Computed values

Q: What does RPBE ΔSCF on r2SCAN+rVV10 geometries give for a C atom (bonded to 3 H and N; 1.5 Å above the adsorbate-free surface's top heavy atom) of intact adsorbed Sn(NMe2)4 on Ru(0001)-(2×2) with 0.25 ML of O in hcp sites (adsorbate coverage of 0.99 per nm²) (remark: not checked against measurements; at best metastable, as a reacted form is lower; a bond of the surface opens)?
A: The work-function-corrected C 1s binding energy shift (adsorbate-free surface Φ added) from C bonded to 3 H and N in tetrakis(dimethylamido)tin(IV) vapour is -1.20 eV.

Task: estimate the PBEsol ΔSCF on r2SCAN+rVV10 geometries result for a C atom (in a molecule with no bond to the surface; bonded to O and Co; one of 2 alike) of intact adsorbed CoCp(CO)2 on am-SiO2 with a surface OH concentration of 4.1 per nm² (adsorbate coverage of 0.69 per nm²) (remark: not checked against measurements; one small patch, and a learned potential made the glass; the surface is metastable, as it has a lower form).
Answer: core-level C 1s binding-energy shift (relative to C bonded to O and Co in gaseous CoCp(CO)2) -0.32 eV

Q: What does r2SCAN ΔSCF on r2SCAN+rVV10 geometries give for a C atom (bonded to H and 2 N) of intact adsorbed imidazole on Cl-terminated Si(100)-(2×1) (one Cl per dimer atom) (adsorbate coverage of 0.85 per nm²) (remark: not checked against measurements; a bond of the surface opens; less sure, as electrons probably drifted into a level that the hole pulls down)?
A: The core-level C 1s binding-energy shift (relative to C bonded to H and 2 N in gaseous imidazole) is 0.77 eV and the final-state (screening) part of the C 1s shift (relative to C bonded to H and 2 N in gaseous imidazole) is -2.31 eV.

Task: estimate the RPBE ΔSCF on r2SCAN+rVV10 geometries result for a C atom (bonded to 3 H and Al, and to Ru of the surface) of intact adsorbed AlMe2Cl on clean RuAl(110) surface (adsorbate coverage of 1.00 per nm²) (remark: not checked against measurements; at best metastable, as a reacted form is lower).
Answer: C 1s binding energy shift relative to C bonded to 3 H and Al in gas-phase AlMe2Cl, with the work function of the adsorbate-free surface added -1.50 eV

Q: What does PBEsol ΔSCF on r2SCAN+rVV10 geometries give for a C atom (in C3H9Si; bonded to 3 H and Si; one of 3 alike) of reacted SiHMe3 (split into C3H9Si (on N) and H (on Si)) on non-crystalline Si3N4 functionalized with NH2 at 4.3 groups/nm² and NH at 4.3 groups/nm² (adsorbate coverage of 0.86 per nm²) (remark: not checked against measurements; one small patch, and a learned potential made the glass; the surface is metastable, as it has a lower form; other products may be lower)?
A: The core-level C 1s binding-energy shift (relative to C bonded to 3 H and Si in gaseous SiHMe3) is -1.33 eV.

Task: estimate the RPBE ΔSCF on r2SCAN+rVV10 geometries result for a C atom (bonded to 3 H and C) of intact adsorbed EtCOOH on clean Mo(110) surface (adsorbate coverage of 0.89 per nm²) (remark: not checked against measurements).
Answer: binding-energy shift of the C 1s photoelectron peak, vacuum-referenced by adding the adsorbate-free surface's work function, relative to C attached to 3 H and one C in gas-phase propanoic acid -1.67 eV

Q: What does r2SCAN ΔSCF give for C on Al's site next to Cl on O's site in α-Al2O3 (space group R-3c) (charge +2, atom: C with 3 O at 1.29 to 1.30 Å, part of the defect) (remark: such values missed their lab check; less sure, as charge may have moved towards the hole)?
A: The C 1s binding energy minus that of carbon substituting for aluminum in charge state +1 is 0.18 eV and the core-hole screening contribution to the C 1s binding-energy shift with respect to substitutional C_Al with charge +1 is 0.06 eV.

Task: estimate the r2SCAN ΔSCF on r2SCAN+rVV10 geometries result for a C atom (in C13H17HfO; bonded to 3 H and C; one of 2 alike) of the adsorbed product of the step O-H* + Hf(MeCp)2Me(OMe) → O-Hf(MeCp)2(OMe)* + CH4 on hydroxylated m-HfO2(-111) slab with 2.3 singly coordinated and 2.3 bridge-bonded OH groups per nm² of surface (adsorbate coverage of 0.76 per nm²) (remark: not checked against measurements; the product may have lower forms).
Answer: core-level C 1s binding-energy shift (relative to C bonded to 3 H and C in gaseous Hf(MeCp)2Me(OMe)) -0.19 eV, initial-state part of the C 1s shift (relative to C bonded to 3 H and C in gaseous Hf(MeCp)2Me(OMe)) 0.69 eV and final-state (screening) part of the C 1s shift (relative to C bonded to 3 H and C in gaseous Hf(MeCp)2Me(OMe)) -0.88 eV